clausthalite (lead monoselenide), As_{Se}, substituted fraction x = 1/16 | LDA | calculated E_gap (HOMO-LUMO): 0.000 eV
PbGeO4 (Cmmm) | GGA-PBE | calculated E_gap (HOMO-LUMO): 0.000 eV
RbGa3 (F222) | PBE+D3 (remark: doubtful) | calculated E_gap (HOMO-LUMO): 0.359 eV
CuInSn2P4 (I-4) | GGA-PBEsol | calculated E_gap (HOMO-LUMO): 0.179 eV
Al2NP (P3m1), Se_{P}, substituted fraction x = 1/9 | GGA-PBEsol | calculated E_gap (HOMO-LUMO): 0.000 eV
ordered W0.5Mo0.5SeTe (P3m1), Nb_{W}, substituted fraction x = 1/4 | LDA | calculated E_gap (HOMO-LUMO): 0.000 eV
ordered Ge0.8Si0.2 (I-4m2) | LDA | calculated E_gap (HOMO-LUMO): 0.055 eV
In6P3SbAs2 (P31m), S_{P}, substituted fraction x = 1/9 | r²SCAN | calculated E_gap (HOMO-LUMO): 0.000 eV